Calculated properties

TS for F penetration into the Co/Si-terminated CoSi2(110) surface, most weakly held atom of an adsorbed F layer, 4.9 atoms per nm² (4 per cell), remainder left on the surface, between the shallow (≤ 2.15 Å) and deeper (2.15–4.3 Å) minima, both lowest-energy sites | rev-vdW-DF2 | signed vertical distance of F above the clean slab's top atoms -2.54 Å | r(F–nearest Si) 1.83 Å | r(F–nearest Co) 2.09 Å | distance from F to its nearest F neighbor in the adlayer 4.41 Å | net charge on fluorine (Bader partitioning) -0.97 e
[Ni(C2H4NO2)3]− in water, octahedral, triplet, ligand bound by 3 amine N and 3 carboxyl O; ligand, in any protonation state: glycinate | ωB97M-V/SMD//B3LYP-D4 with no outer waters | IAO charge on Ni 1.32 e | mean intrinsic atomic orbital charge per glycinate ligand -0.77 e | IAO charge on the most positive H 0.327 e | Ni spin population 1.72